Simulation summary

formula, space group, case, method, 100 × F_cubic/F_harmonic at classical thermal displacements, percent of heat-carrying phonon scattering due to four-phonon processes, percentage of lattice thermal conductivity from wave-like tunnelling
IrWO6 (iridium tungsten oxide), "P2_1/c, no. 14", calculated at 600 K, r2SCAN, 19, 14, 13
ZnSiAsP, "I2_12_12_1, no. 24", calculated at 600 K, r2SCAN, 22, 12, 2
Y2CrSbO7, "Imma, no. 74", calculated at 300 K, r2SCAN+U, 13, 16, 15
K2CoO2 (potassium cobalt oxide), "P2_1/c, no. 14", calculated at 300 K, r2SCAN+U, 25, 19, 23
VCoSi (vanadium cobalt silicide), "F-43m, no. 216", calculated at 300 K, r2SCAN, 11, 5, 0.00
Na3Ca3InP4 (sodium calcium indium phosphide), "P6_3mc, no. 186", calculated at 300 K, r2SCAN, 21, 14, 33
stannite copper cadmium germanium sulfide, -, calculated at 300 K, r2SCAN, 21, 18, 3
Sc2Te3, R-3, at 600 K, r2SCAN+rVV10, 27, 9, 10
half-Heusler HfPdSn, -, calculated at 300 K, r2SCAN, 14, 4, 0.00
Y2CS, R-3m, at 600 K, r2SCAN, 18, 10, 3
Sr3CuFe2O8 (strontium copper iron oxide), "Pmm2, no. 25", calculated at 300 K, r2SCAN+U, 19, 18, 27
AgCuVO4, I-4, at 300 K, r2SCAN, 18, 21, 13
La3AlO6 (lanthanum aluminum oxide), "Cmc2_1, no. 36", calculated at 300 K, r2SCAN, 16, 7, 12
NiAs2O4, "P4_2/mbc, no. 135", calculated at 600 K, r2SCAN+U, 22, 21, 16
Mg2FeRuO6 (magnesium iron ruthenium oxide), "R3, no. 146", calculated at 300 K, r2SCAN+U, 15, 4, 2
CdAl4P4Se, "R3m, no. 160", calculated at 600 K, r2SCAN, 23, 24, 3
GaSiSe, R-3m, at 600 K, r2SCAN+rVV10, 22, 18, 1
hexagonal delafossite silver ferrite, -, calculated at 600 K, r2SCAN+U, 25, 20, 3
MgScRhO4, Imma, at 300 K, r2SCAN, 16, 4, 1
rocksalt scandium monoselenide, "Fm-3m, no. 225", calculated at 300 K, r2SCAN, 20, 18, 3
MgGa2I8 (magnesium gallium iodide), "C2/m, no. 12", calculated at 300 K, r2SCAN+rVV10, 21, 16, 18
L10 iron palladium, -, calculated at 300 K, r2SCAN, 16, 7, 1
SnI2O6F2, "P2_1, no. 4", calculated at 300 K, r2SCAN+rVV10, 15, 6, 9
CdSiAsP, "I2_12_12_1, no. 24", calculated at 300 K, r2SCAN, 17, 11, 1
beryllium sulfide (BeS), "P6_3mc, no. 186", calculated at 600 K, r2SCAN, 21, 10, 4
Cd2GeAs4, Pnma, at 600 K, r2SCAN, 26, 21, 12
double perovskite Ba2InSbO6, -, calculated at 300 K, r2SCAN, 16, 19, 7
Mg2Al2Se4S, "P-3m1, no. 164", calculated at 300 K, r2SCAN+rVV10, 19, 8, 3
strontium lutetium oxide (SrLu2O4), "Pnma, no. 62", calculated at 300 K, r2SCAN, 15, 5, 6
stibioclaudetite (SbAsO3), -, calculated at 300 K, r2SCAN+rVV10, 15, 15, 8
HfTaO3N, P21, at 300 K, r2SCAN, 12, 3, 2
TbBS3, "Pna2_1, no. 33", calculated at 300 K, r2SCAN, 16, 5, 8